Computed values

Cr3Fe2Ir4 (space group Immm) by vdW-DF (remark: not the ground state; doubtful: it includes the strain energy of another functional's geometry) => ΔH_mix relative to Fe5Ir4 (I4/mmm) and Cr5Ir4 (I4/mmm) -65.69 meV/atom
orthorhombic Cr4FeIr4 (space group Imm2, orthorhombic) by MACE-MPA-0 (machine-learned potential) (remark: doubtful: the cell and its end members may not have kept one structure) => ΔH_mix relative to Fe5Ir4 (I4/mmm) and Cr5Ir4 (I4/mmm) -12.12 meV/atom